Calculated properties

Within rev-vdW-DF2, the reaction N2H4* → 2 NH2* on Ir(111) precovered with 1.2 (MeCp) per nm² (1.61 nm² cell) (remark: this method missed its lab check on clean surfaces' barriers; the clean surface's cell may differ in width) is found to have a transition-state destabilisation relative to the clean surface, both energies referenced to the gas (positive = less stable) of 0.36 eV.

Within r2SCAN+rVV10//rev-vdW-DF2, the reaction NH3* → NH2* + H* on Ru(0001) precovered with 1.3 dmpd per nm² (1.59 nm² cell, dmpd: 2,4-dimethylpentadienyl) (remark: the same calculation in rev-vdW-DF2 missed its lab check on clean surfaces' barriers; the clean surface's cell may differ in width) is found to have a transition-state destabilisation relative to the clean surface, both energies referenced to the gas (positive = less stable) of 0.22 eV.

H<sub>2</sub>_ad → 2 H_ad on Rh(111) with a preadsorbed Cl layer of 7.0 atoms nm⁻² (1.01 nm² cell) was studied in rev-vdW-DF2 (remark: this method missed its lab check on clean surfaces' barriers; it binds differently on the clean surface), where its transition-state destabilisation relative to the clean surface, both energies referenced to the gas (positive = less stable) equals 0.62 eV.

Within rev-vdW-DF2, the reaction Mo((CH3)3CN)2Cl2* → Mo(CH3C(CH2)(CH3)N)((CH3)3CN)Cl2* + H* on Mo(110) precovered with 6.8 N per nm² (1.75 nm² cell) (remark: this method missed its lab check on clean surfaces' barriers; the surface itself rearranges; the layer rearranges into a higher form than its reference, and a lower one may exist; the clean surface's cell may differ in width) is found to have a transition-state destabilisation relative to the clean surface, both energies referenced to the gas (positive = less stable) of 2.55 eV.

Within rev-vdW-DF2, the reaction MoBr2* → MoBr* + Br* on Si-terminated tetragonal MoSi2(112) precovered with 12.1 O per nm² (1.24 nm² cell) (remark: this method missed its lab check on clean surfaces' barriers; the layer has a lower arrangement that the search missed; the saddle has no imaginary mode on a rigid slab; the surface itself rearranges; may include a further rebuilding of the surface) is found to have a transition-state destabilisation relative to the clean surface, both energies referenced to the gas (positive = less stable) of 2.11 eV.

Within RPBE//rev-vdW-DF2, the reaction Ni(iPr-dad)2* → Ni(CH3CH(CH3)NCHCHNC(CH3)CH3)(iPr-dad)* + H* on Al/Ni-terminated NiAl(110) precovered with 12.2 Al per nm² (1.64 nm² cell, iPr-dad: 1,4-diisopropyl-1,4-diazabutadiene) (remark: it binds differently on the clean surface) is found to have a transition-state destabilisation relative to the clean surface, both energies referenced to the gas (positive = less stable) of -0.15 eV.

the reaction SiI2* → SiI* + I* on Si-terminated C54-TiSi2(111) precovered with 17.6 Si per nm² (1.36 nm² cell) was studied in RPBE//rev-vdW-DF2 (remark: the layer has a lower arrangement that the search missed; the surface itself rearranges; the layer rearranges into a lower form than its reference; the search may have missed a lower arrangement of the layer; the clean surface's value is doubtful), where its transition-state destabilisation relative to the clean surface, both energies referenced to the gas (positive = less stable) equals -0.58 eV.

Within rev-vdW-DF2, the reaction Ru(cyclo[C(CHCH3)CHCHCHCH])* → Ru* + cyclo[C(CHCH3)CHCHCHCH]* on Al-terminated RuAl(100) precovered with 7.4 Al per nm² (1.07 nm² cell) (remark: this method missed its lab check on clean surfaces' barriers; a lower path, on which other bonds change too, may exist; only an estimate, as no saddle converged; the clean surface's value is doubtful) is found to have a transition-state destabilisation relative to the clean surface, both energies referenced to the gas (positive = less stable) of -0.26 eV.

Within r2SCAN+rVV10//rev-vdW-DF2, the reaction Si2Cl6* → SiCl2SiCl3* + Cl* on Ni/Si-terminated NiSi(111) precovered with 2.6 Si per nm² (1.16 nm² cell) (remark: the same calculation in rev-vdW-DF2 missed its lab check on clean surfaces' barriers; it binds differently on the clean surface) is found to have a transition-state destabilisation relative to the clean surface, both energies referenced to the gas (positive = less stable) of 0.02 eV.

Within rev-vdW-DF2, the reaction Co(CH3NC(CH3)NCH2)* → Co* + CH3NC(CH3)NCH2* on Co/Si-terminated CoSi(100) precovered with 6.8 SiCl per nm² (1.17 nm² cell) (remark: this method missed its lab check on clean surfaces' barriers; the layer has a lower arrangement that the search missed; the saddle has no imaginary mode on a rigid slab; the layer rearranges into a lower form than its reference; it binds differently on the clean surface) is found to have a transition-state destabilisation relative to the clean surface, both energies referenced to the gas (positive = less stable) of -0.26 eV.

the reaction CHC* → CH* + C* on Al/Sc-terminated Al3Sc(111) precovered with 13.8 N per nm² (1.16 nm² cell) was studied in r2SCAN+rVV10//rev-vdW-DF2 (remark: the same calculation in rev-vdW-DF2 missed its lab check on clean surfaces' barriers; the layer has a lower arrangement that the search missed; the barrier may be too high, as the path starts above the reactants' lowest state; the surface itself rearranges; counts from the reactant's rearranged layer; the top may be too high, as its layer is in a higher form than the reactant's; the layer is metastable), where its transition-state destabilisation relative to the clean surface, both energies referenced to the gas (positive = less stable) equals 1.71 eV.

Within RPBE//rev-vdW-DF2, the reaction Cu(hfac)2* → Cu(hfac)* + hfac* on Al-terminated θ-CuAl2(001) precovered with 15.9 Al per nm² (1.83 nm² cell, hfac: hexafluoroacetylacetonate) (remark: it binds differently on the clean surface) is found to have a transition-state destabilisation relative to the clean surface, both energies referenced to the gas (positive = less stable) of 0.73 eV.